When an aluminum–boron defect pair (Al_B–B_N) in hexagonal BN (expt. lattice, Q = -2) is calculated with r2SCAN meta-GGA, the avg. Bader charge (2 B sites, 2.9 Å from defect center) is 2.21 e, the avg. Bader charge (2 N sites, 3.0 Å from defect center) is -2.22 e and the avg. Bader charge (2 N sites, 3.2 Å from defect center) is -2.20 e. When B_i migration in ZrN (Fm-3m, cubic) (kick-out ground state B_N, highest-energy saddle point of three-dimensional diffusion, 1 N nearest neighbours) is calculated with r2SCAN meta-GGA, the Bader charge on B is 0.26 e and the boron atomic volume V from Bader partitioning is 6.0 Å³. When a boron interstitial (B_i) in AuAl2 (Fm-3m, cubic) (most stable site, B replaces Au and kicks it off its lattice site, B bonded to 8 Al, displaced Au off-lattice) is calculated with r2SCAN meta-GGA, the Bader charge on B is -2.89 e and the boron atomic volume V from Bader partitioning is 24.9 Å³. When a B atom (bonded to 3 F, and to O of the surface) of intact adsorbed BF3 on pristine (-111) facet of m-HfO2 (θ = 0.76 nm⁻²) is calculated with r2SCAN on r2SCAN+rVV10 geometries, the ground-state partial charge on B from Bader analysis is 2.45 e, the Bader charge of B with the core hole (hole charge included) is 2.29 e and the change in adsorbate Bader electron population from the ground state to the core-hole state (overestimates electron transfer) is 0.49. When B at a vacancy trap on the Nb sublattice of NbC (Fm-3m, cubic) (nearest neighbors of B: 3 C) is calculated with r2SCAN meta-GGA, the Bader charge on B is 1.75 e and the boron atomic volume V from Bader partitioning is 3.4 Å³. We ran r2SCAN meta-GGA on B_i in amorphous WSi2 (geometry-optimized from the largest cavities, site average) (remark: a learned potential made the glass) and found that its Bader charge of B at its equilibrium site is -1.51 e, its atoms-in-molecules (AIM) volume of B at its stable site is 11.9 Å³, its magnetic moment of B at rest is 0 Bohr magnetons and its d_min(B–X) at rest, X = any neighbouring atom is 2.02 angstrom. When a B atom (in B2H5; bonded to 3 H and B, and to Ti of the surface) of the adsorbed product of the step B2H6 → H* + B2H5* (B2H6 dissociates at its B-H bond) on clean TiN(100) surface (θ = 0.86 nm⁻²) is calculated with r2SCAN on r2SCAN+rVV10 geometries (remark: the product may have lower forms), the ground-state partial charge on B from Bader analysis is 0.94 e, the Bader charge of B with the core hole (hole charge included) is -0.38 e and the change in adsorbate Bader electron population from the ground state to the core-hole state (overestimates electron transfer) is 0.84. We ran r2SCAN meta-GGA on boron replacing beryllium (B_Be) in wurtzite BeO (P63mc, hexagonal) (charge -1, atom: B with 3 O at 1.53 to 1.56 Å and 2 Be at 1.84 to 1.85 Å, part of the defect) and found that its ground-state q_Bader(B) is 0.85 e.